Simulation summary

Y5AuSb2 [Pnma]; r2SCAN+rVV10; nearest-neighbour Y–Au distance: 2.87 angstrom; nearest-neighbour Y–Sb distance: 3.13 angstrom
Rb2Li2BaF7 [I4/mmm]; r2SCAN; nearest-neighbour Li–F distance: 1.97 angstrom; nearest-neighbour Ba–F distance: 2.76 angstrom; nearest-neighbour Rb–F distance: 2.85 angstrom
Cs2RaNb2O7 [C2/m]; r2SCAN; nearest-neighbour Nb–O distance: 1.83 angstrom; nearest-neighbour Ra–O distance: 2.89 angstrom; nearest-neighbour Cs–O distance: 2.92 angstrom
Cs3Ag2ZnF9 [P4/mmm]; r2SCAN; nearest-neighbour Zn–F distance: 1.97 angstrom; nearest-neighbour Ag–F distance: 2.16 angstrom; nearest-neighbour Cs–F distance: 3.03 angstrom